Computed values

According to DFT-PBEsol, FeZn₆ in No. 225 ((111) in-plane biaxial strain of +1%) has a mean in-plane stress, positive in tension of 2.173 GPa.